First-principles data

Within DFT-r2SCAN, a neutral Te vacancy defect (Vac_Te) in PdTeSe (space group P3m1) (simulation box of 27 atoms) is found to have a DOS within ~0.4 eV of EF of 0.453 states/eV per atom.
Within r2SCAN+D3(BJ), rock-salt caesium chloride (001) (slab thickness = 10.4 Å) is found to have an ionization potential (IP) of 6.11 eV. When CsCl (Pm-3m) is measured, the ionisation energy is 7.71 eV (photoelectric threshold).
Within vdW-DF, a two-dimensional crystal of 6H-cadmium diiodide (space group P-3m1) (1-layer slab) is found to have an ionization potential (IP) of 6.58 eV.
Neutral H at an interstitial site (H_i) in elemental iron (Fe) (space group I4/mmm) (simulation box of 32 atoms) was studied in DFT-PBE, where its spin polarisation of the electronic states near the Fermi level equals 1.45 % and its M_tot per cell equals 0.535 μ_B.
Within DFT-PBE, a substitutional S impurity at the As site (S_As) (site 4 of 5) in Ga5InPAs5 (space group P3m1) (1 out of 15) (remark: doubtful: it includes the strain energy of another functional's geometry) is found to have a substitution energy of 0.12 eV.
Within DFT-PBEsol, ZnBiHf (110) (space group P4/mmm) (slab thickness = 9.1 Å) (remark: doubtful: the cells may differ in a second way, such as a distortion that only some of them made, so their differences needn't come from the stated change) is found to have an electron work function of 4.23 eV.
Within DFT (LDA), a substitutional Sn impurity at the As site (Sn_As) in Fe2AsI (space group P4mm) (doped with 12.5% tin) is found to have a DOS within ~0.4 eV of EF of 0.647 states/eV per atom, a spin polarisation of the electronic states near the Fermi level of -10.14 %, a M_tot per cell of 38.68 μ_B and a maximum local spin moment of 2.465 μ_B.
Within PBE+D3(BJ), Td-tungsten(IV) telluride is found to have a mean atomic volume of 24.5 Å³/atom.
Within PET-OMat-S (machine-learned potential), Nb3TaSi4C8 (space group I-4m2) is found to have a mean atomic volume of 12.5 Å³/atom.
The (11-20) surface of CdHg4Te5 (space group R3m) (6.9 Å film) was studied in DFT (LDA), where its ionization potential (IP) equals 5.11 eV.
SnSi2Ge3 (space group Cm) was studied in DFT-PBEsol, where its Debye temperature derived from elastic moduli equals 365.5 K.
A two-dimensional crystal of Ga2SeS (space group P6_3mc) (2-layer-thick film) was studied in LDA+SOC, where its calculated direct gap Eg,dir equals 1.658 eV.